[r2SCAN+U] triclinic ordered CsFeSn0.125Ge1.875O6 (P1): volume = 18.0 Å³/atom
[revTPSS] hexagonal CuSr3Ba3Sb2 (P-62m): volume = 39.1 Å³/atom